DFT results

Within GGA-PBEsol, Sn3Ge2C3 in R3m, No. 160 is found to have a formation energy of 0.76 eV/atom.
Sr4IrO6 in R-3c, No. 167 was studied in SevenNet-l3i5 (machine-learned potential), where its formation energy equals -2.26 eV/atom.
Ba2SrCaTe4 in P2/m was studied in TM, where its formation energy equals -1.80 eV/atom.
Within GGA-PBEsol, Zr3SnO8 in I-42m is found to have a formation energy of -3.03 eV/atom.
CuAg3Cd2Ge2S4Se4 in C2 was studied in PBEsol+D3 (remark: doubtful: it includes the strain energy of another functional's geometry), where its formation energy equals -0.30 eV/atom.
Within PET-OMat-S (machine-learned potential), Ca2Ag4SnGe3 in Amm2 is found to have a formation energy of -0.30 eV/atom.
ScSb5Se3Te6 in Cm, No. 8 was studied in r2SCAN+D3(BJ), where its formation energy equals -0.44 eV/atom.
Within HSE, Ta3Mo3C5N in P2, No. 3 is found to have a formation energy of -0.35 eV/atom.
MgPd5Zn2 in I4/mmm, No. 139 was studied in r²SCAN, where its formation energy equals -0.58 eV/atom.
Zr4Ta2C5 in C2/m was studied in SCAN (remark: doubtful: it includes the strain energy of another functional's geometry), where its formation energy equals -0.93 eV/atom.
Hf2PbC in P6_3/mmc, No. 194 was studied in r2SCAN+rVV10+SOC (remark: doubtful: it includes the strain energy of another functional's geometry), where its formation energy equals -0.78 eV/atom.
Within GGA-PBEsol, Ga3Al5P5As3 in Cm is found to have a formation energy of -0.46 eV/atom.